Hf3Nb3CrN7 (space group Cm) (+1.5% biaxial strain in the (010) plane) was studied in LDA, where its volume equals 10.7 Å³/atom.
Within SevenNet-l3i5+D3(BJ) (machine-learned potential), ordered In₀.₂₅Ga₀.₂₅Al₀.₅N (space group No. 111) is found to have a bulk modulus of 171 GPa.